r2SCAN+rVV10 run on Li2RhCdIn (R-3m) finished: ρ = 6.92 g/cm^3, energy above the convex hull of competing phases = 36 meV per atom, cohesive energy Ec = 2.93 eV/atom, density of states at the Fermi level = 0.29 per eV per atom
r2SCAN meta-GGA run on Pb2VF6 (Fm-3m) finished: ρ = 7.65 g/cm^3, cohesive energy Ec = 4.30 eV/atom, density of states at the Fermi level = 0.494 per eV per atom
r2SCAN meta-GGA run on TiVPd2Ga2 (P6_3/mmc) finished: ρ = 8.20 g/cm^3, energy above the convex hull of competing phases = 35 meV per atom, cohesive energy Ec = 4.41 eV/atom, density of states at the Fermi level = 0.60 per eV per atom
r2SCAN+U run on Mg2NiO2(BO3) (Pbam) finished: ρ = 3.99 g/cm^3, energy above the convex hull of competing phases = -5 meV per atom
r2SCAN meta-GGA run on ScAlO3 (scandium aluminate) (R-3) finished: ρ = 3.97 g/cm^3, energy above the convex hull of competing phases = 69 meV per atom, cohesive energy Ec = 6.74 eV/atom; vs measured: ScAlO3 (perovskite, Pnma): density 4.28 g/cm³
DFT (PBE) run on LiNiCrF6 (P4_2nm) finished: ρ = 3.86 g/cm^3, energy above the convex hull of competing phases = -11 meV per atom, cohesive energy Ec = 4.36 eV/atom
r2SCAN meta-GGA run on SrCaMnSb2 (Pna2_1) finished: ρ = 4.63 g/cm^3, cohesive energy Ec = 3.41 eV/atom
r2SCAN+U run on Fe2O3 (ferric oxide) (Pnnm) finished: ρ = 4.09 g/cm^3, energy above the convex hull of competing phases = 120 meV per atom; vs measured: Fe2O3 (hematite, R-3c): density 5.27 g/cm³ (initial density before shock)
DFT (PBE) run on BaTcSi (P4/nmm) finished: ρ = 4.86 g/cm^3, energy above the convex hull of competing phases = 45 meV per atom, cohesive energy Ec = 4.75 eV/atom, density of states at the Fermi level = 1.29 per eV per atom
r2SCAN+rVV10 run on SrSn2As2 (R-3m) finished: ρ = 5.71 g/cm^3, cohesive energy Ec = 3.60 eV/atom, density of states at the Fermi level = 0.18 per eV per atom
DFT (PBE) run on Lu2TaOs5Si2 (P4/mbm) finished: ρ = 15.71 g/cm^3, energy above the convex hull of competing phases = 2 meV per atom, cohesive energy Ec = 7.25 eV/atom, density of states at the Fermi level = 0.42 per eV per atom
r2SCAN meta-GGA run on Si5O7(BO3)2 (P-6) finished: ρ = 1.61 g/cm^3, energy above the convex hull of competing phases = 34 meV per atom, cohesive energy Ec = 6.50 eV/atom